According to ωB97M-V//r2SCAN+rVV10, the reaction O-H* + Mo(C6H6)2 → O-Mo(C6H6)(C6H6·H)* on amorphous SiO₂ film surface with an areal OH density of 4.1/nm² (1.45 nm² surface unit cell) (remark: r2SCAN+rVV10 missed its lab check on barriers; a lower path may exist; one patch of a glass that a learned potential made; the slab has a lower form) has an activation energy E_a referenced to the adsorbed state of 1.22 eV.
According to r2SCAN+rVV10, the reaction SiH3CH3(g) → SiH3* + CH3* (dissociative adsorption) at two bonded surface atoms (bare Si and bare Si) on otherwise H-terminated Si(110) (surface cell area 1.25 nm²) (remark: this method missed its lab check on barriers) has an E_a (relative to the adsorbed state) of 1.29 eV, an apparent activation energy (TS relative to the separated reactants) of 0.76 eV, an activation energy for the back reaction of 3.10 eV and an overall energy barrier (largest rise from any state to a later one) of 1.29 eV.